Calculated properties

At the HSE06 hybrid DFT level, the N_O–Ba_Hf pair in monoclinic HfO2 (P21/c) (remark: the host may rearrange around Ba_Hf–N_O(+3)) shows a total magnetic moment in charge state +3 of 0 μ_B.
According to HSE06 hybrid DFT, the Si_Zr–Ga_Zr pair in monoclinic ZrO2 (remark: the host may rearrange around Ga_Zr–Si_Zr(+2); another spin is within 0.1 eV) has a total magnetic moment in charge state +2 of 3 μ_B.
According to HSE06 hybrid DFT, interstitial H next to interstitial H in wurtzite GaN (P63mc) has a total magnetic moment in charge state +2 of 0 μ_B and a total magnetic moment in charge state 0 of 0 μ_B.
According to HSE06 hybrid DFT, the Zn_Si–Te_Si pair in diamond cubic Si (Fd-3m) has a total magnetic moment in charge state +1 of 1 μ_B and a total magnetic moment in charge state 0 of 0 μ_B.
At the HSE06 hybrid DFT level, the C_O–C_Al pair in α-Al2O3 (remark: a level of C_Al–C_O may be missing) shows a total magnetic moment in charge state +3 of 0 μ_B, a total magnetic moment in charge state 0 of 1 μ_B, a total magnetic moment in charge state -1 of 0 μ_B and a total magnetic moment in charge state -3 of 0 μ_B.
At the HSE06 hybrid DFT level, the V_Si–Zr_Si pair in alpha-quartz SiO2 (P3221) (remark: Zr_Si–v_Si can rearrange into a lower defect) shows a total magnetic moment in charge state 0 of 0 μ_B and a total magnetic moment in charge state -1 of 1 μ_B.
At the HSE06 hybrid DFT level, the V_Si–Sc_Si pair in 4H-SiC (remark: Sc_Si–v_Si(-3) can rearrange into a lower defect; Sc_Si–v_Si can rearrange into a lower defect; another spin is within 0.1 eV) shows a total magnetic moment in charge state -3 of 2 μ_B.
At the HSE06 hybrid DFT level, C on O's site next to interstitial H in beta-Ga2O3 (C2/m) (remark: C_O–H_i(+5) may not be converged; the host may rearrange around C_O–H_i(+5)) shows a total magnetic moment in charge state +5 of 0 μ_B.